HfZrTiSnO8 (space group C222), 2 + 2 superlattice by DFT-PBEsol → average distance from Sn to its 6 nearest neighbors 2.066 Å
Zr2Sn2S4SeTe3 (space group Pm), 2 + 2 superlattice by DFT-PBEsol → average distance from Sn to its 6 nearest neighbors 2.755 Å, average distance from Zr to its 6 nearest neighbors 2.703 Å
SnCl4 (space group P2/c) by r2SCAN+D3(BJ) → average distance from Sn to its 6 nearest neighbors 2.475 Å